PBE+D3(BJ) run on NiS [P4/nmm] finished: heat of formation = -0.36 eV atom⁻¹; vs measured: NiS (millerite, R3m): formation enthalpy = -82 kJ/mol, or -0.425 eV/atom (298.15 K)
WC run on GeZr2TiO8 [I-4] finished: heat of formation = -3.05 eV atom⁻¹